[r²SCAN] Ce-doped rocksalt Zn0.67Mg0.33O with Ce on 4.17% of cation sites and charge-compensating cation vacancies on 4.17%, stress-free, one quasi-random Zn28Mg16Ce2O48 cell (remark: not checked against measurements): lattice constant a = 4.289 Å
[GGA-PBEsol] magnesium and zirconium co-doped Al0.75Sc0.25N, hexagonal BN-like polymorph with planarity enforced, 2.08% and 2.08% of cation sites respectively, stress-free, one quasi-random Al34Sc12ZrMgN48 cell (remark: not checked against measurements): lattice constant a = 3.414 Å, lattice constant c = 4.268 Å
[r²SCAN+rVV10] zinc and hafnium co-doped AlN, hexagonal BN-like polymorph with planarity enforced, 8.33% and 8.33% of cation sites respectively, clamped to the wurtzite phase's (0001) plane at 0% biaxial strain, one quasi-random Al40Zn4Hf4N48 cell (remark: not checked against measurements): lattice constant a = 3.162 Å, lattice constant c = 4.525 Å
[HSE] (Mg, Mo)-codoped w-GaN with Mg on 37.5% and Mo on 12.5% of cation sites, stress-free, one quasi-random Ga24Mg18Mo6N48 cell (remark: not checked against measurements): lattice constant a = 3.300 Å, lattice constant c = 5.215 Å
[GGA-PBEsol] rock salt AlN with P on 2.08% of the anion sites, stress-free, Al48PN47 cell (remark: not checked against measurements): lattice constant a = 4.072 Å
[LDA] anatase TiO2 with 4 Ti replaced by Sb and 1 Ti vacancy per 16 f.u., lowest arrangement found, stress-free, space group P1, the ideal anatase cell's axes a ≤ b (remark: not checked against measurements): lattice constant a = 3.784 Å, lattice constant b = 3.807 Å, lattice constant c = 9.579 Å, volume per formula unit = 34.50 Å³, largest deviation of a cell angle from 90° = 0.2 degrees
[r²SCAN] zinc and hafnium co-doped AlN, hexagonal BN-like polymorph with planarity enforced, 16.7% and 16.7% of cation sites respectively, clamped to the wurtzite phase's (0001) plane at +1% biaxial strain, one quasi-random Al32Zn8Hf8N48 cell (remark: not checked against measurements): lattice constant a = 3.251 Å, lattice constant c = 4.570 Å
[r²SCAN+rVV10] 8-formula-unit perovskite BaZrO3 cell containing 2 In in place of Zr and 1 vacant O site, lowest arrangement found, stress-free, space group Pmm2, pseudocubic axes a ≤ b ≤ c (remark: not checked against measurements; its symmetry isn't settled): lattice constant a = 4.188 Å, lattice constant b = 4.192 Å, lattice constant c = 4.199 Å, volume per formula unit = 73.71 Å³, mean bond angle at the anions that join octahedra = 173.6 degrees
[GGA-PBEsol] layered hexagonal (held flat) ZnO with Li on 8.33% of the cation sites and Y on 8.33% of the cation sites, stress-free, one quasi-random Zn40Li4Y4O48 cell (remark: not checked against measurements): lattice constant a = 3.445 Å, lattice constant c = 4.539 Å
[LDA] NaCl-type GaN with 8.33% Zn and 8.33% Sn substitution on the cation sublattice, stress-free, one quasi-random Ga40Zn4Sn4N48 cell (remark: not checked against measurements): lattice constant a = 4.228 Å
[GGA-PBEsol] wurtzite Zn0.67Mg0.33O with Si on 2.08% of the cation sites and compensating vacancies on 2.08% of the cation sites, stress-free, one quasi-random Zn30Mg16SiO48 cell (remark: not checked against measurements): lattice constant a = 3.245 Å, lattice constant c = 5.168 Å
[GGA-PBEsol] selenium-substituted Zn0.67Mg0.33O in the layered hexagonal structure held planar, with 4.17% of anion sites occupied by Se, stress-free, one quasi-random Zn32Mg16O46Se2 cell (remark: not checked against measurements): lattice constant a = 3.463 Å, lattice constant c = 4.482 Å
[r²SCAN+rVV10] Ce-doped rocksalt Zn0.67Mg0.33O with Ce on 2.08% of cation sites and charge-compensating cation vacancies on 2.08%, stress-free, one quasi-random Zn30Mg16CeO48 cell (remark: not checked against measurements): lattice constant a = 4.254 Å
[LDA] rock salt ZnO with Sc on 12.5% of the cation sites and compensating vacancies on 6.25% of the cation sites, stress-free, one quasi-random Zn39Sc6O48 cell: lattice constant a = 4.234 Å
[LDA] zincblende ZnS with 41.7% Mg cation substitution, stress-free, one quasi-random Zn28Mg20S48 cell (remark: not checked against measurements): lattice constant a = 5.420 Å
[LDA] Ruddlesden-Popper phase Ba5Ti4O13, stress-free, space group Fmm2, the ideal Ruddlesden-Popper cell's axes a ≤ b (remark: this method missed its lab check): lattice constant a = 3.952 Å, lattice constant b = 3.952 Å, lattice constant c = 36.659 Å, volume per formula unit = 286.28 Å³